DFT results

| Compound | Case | Functional | Remark | Thermochemical threshold energy at 0 K [eV] |
|---|---|---|---|---|
| electron-impact cracking of SCl2 gas to SCl⁺ + Cl + 2e⁻ | - | CCSD(T)//ωB97X-D3(BJ) | not checked against measurements | 12.11 |
| gas-phase dissociative electron attachment e⁻ + Si(OMe)3(OtBu) → Si(OMe)2(OtBu)⁻ + OCH3 | - | r²SCAN-D4//ωB97X-D3(BJ) | not checked against measurements | 3.77 |
| the gas-phase dissociative electron attachment e⁻ + CoH(CO)3 → Co(CO)3 + H⁻ | - | CCSD(T)//ωB97X-D3(BJ) | not checked against measurements; some of this molecule's thresholds have a large triples correction; spin-contaminated | 1.94 |
| the gas-phase ion-pair formation e⁻ + c-C4H8 → C4H7⁺ (SMILES [CH]1CCC1) + H⁻ + e⁻ | parent molecule: cyclobutane | CCSD(T)//ωB97X-D3(BJ) | not checked against measurements | 10.42 |
| gas-phase reaction e + MgCl(NCO) → Mg(NCO) + Cl⁺ + 2e | - | PBE0-D3(BJ)//ωB97X-D3(BJ) | not checked against measurements | 17.60 |
| the gas-phase dissociative electron attachment e⁻ + CH3CHF2 → CH3CHF⁻ + F | parent molecule: 1,1-difluoroethane | CCSD(T)//ωB97X-D3(BJ) | not checked against measurements | 5.08 |
| gas-phase dissociative electron attachment e⁻ + Ta(NtBu)Br → TaBr + NtBu⁻ | - | ωB97M-V//ωB97X-D3(BJ) | not checked against measurements; includes a large, rough spin-orbit shift; a ground state's spin is unsure; spin-contaminated | 5.54 |
| the gas-phase dissociative electron attachment e⁻ + Cu(acac)(CNMe) → Cu(acac) + CNMe⁻ (as loosely held pieces) | CNMe: methyl isocyanide, acac: acetylacetonato | PBE0-D3(BJ)//ωB97X-D3(BJ) | not checked against measurements | 2.18 |
| gas-phase dipolar dissociation e⁻ + AuO → Au⁺ + O⁻ + e⁻ | - | PBE0-D3(BJ)//ωB97X-D3(BJ) | not checked against measurements; includes a large, rough spin-orbit shift | 10.12 |
| gas-phase reaction e + ZnCl(OSiH3) → Zn(OSiH3) + Cl⁺ + 2e | - | B2GP-PLYP-D3(BJ)//ωB97X-D3(BJ) | not checked against measurements | 17.27 |
| the gas-phase dissociative ionization e⁻ + n-C3F7I → n-C3F7⁺ + I + 2 e⁻ | parent molecule: heptafluoro-1-iodopropane | B2GP-PLYP-D3(BJ)//ωB97X-D3(BJ) | this method's mean absolute error is over its lab check's limit | 11.29 |
| the gas-phase dissociative ionization e⁻ + Si(NH2)(OMe)3 → Si(OMe)3⁺ + NH2 + 2 e⁻ | - | PBE0-D3(BJ)//ωB97X-D3(BJ) | not checked against measurements | 10.90 |
| gas-phase dipolar dissociation e⁻ + GaBr → Ga⁺ + Br⁻ + e⁻ | - | PBE0-D3(BJ)//ωB97X-D3(BJ) | not checked against measurements | 6.95 |
| gas-phase dissociative attachment (e + SeO(OH)2 → OH⁻ + SeO(OH)) | - | ωB97M-V//ωB97X-D3(BJ) | not checked against measurements | 1.13 |
| gas-phase dissociative ionization e⁻ + MoCl(NCMe)2 → Mo(NCMe)2⁺ + Cl + 2 e⁻ | NCMe: acetonitrile | r²SCAN-D4//ωB97X-D3(BJ) | not checked against measurements | 8.42 |
| the gas-phase ion-pair formation e⁻ + Ru(NH2)2 → Ru(NH2)⁺ + NH2⁻ + e⁻ | - | PBE0-D3(BJ)//ωB97X-D3(BJ) | not checked against measurements; a ground state's spin is unsure | 9.82 |
| the gas-phase dissociative electron attachment e⁻ + Ru(O)H2 → Ru(O)H⁻ + H | - | r²SCAN-D4//ωB97X-D3(BJ) | not checked against measurements; a ground state's spin is unsure | 1.48 |
| gas-phase reaction e + AuBr3 → AuBr2 + Br⁺ + 2e | - | ωB97M-V//ωB97X-D3(BJ) | not checked against measurements; includes a large, rough spin-orbit shift | 12.55 |
| gas-phase dissociative electron attachment e⁻ + TiCp(OMe)3 → Ti(OMe)3⁻ + Cp | - | ωB97M-V//ωB97X-D3(BJ) | not checked against measurements | 2.77 |
| dissociative attachment process e + CF3O → O + CF3⁻ in the gas phase | parent molecule: trifluoromethoxy radical | B2GP-PLYP-D3(BJ)//ωB97X-D3(BJ) | not checked against measurements | 2.40 |
| electron-impact cracking of BHBr2 gas to BBr2⁺ + H + 2e⁻ | - | B2GP-PLYP-D3(BJ)//ωB97X-D3(BJ) | not checked against measurements | 11.39 |
| gas-phase dissociative electron attachment e⁻ + SnCp(OH) → Sn(OH) + Cp⁻ | - | r²SCAN-D4//ωB97X-D3(BJ) | not checked against measurements | 0.92 |
| gas-phase electron-impact dissociative ionization (GaF3)2 + e⁻ → GaF3⁺ + GaF3 + 2e⁻ | - | r²SCAN-D4//ωB97X-D3(BJ) | not checked against measurements | 15.30 |
| the gas-phase ion-pair formation e⁻ + CClBrI → CClBr⁺ + I⁻ + e⁻ | - | B2GP-PLYP-D3(BJ)//ωB97X-D3(BJ) | not checked against measurements | 7.67 |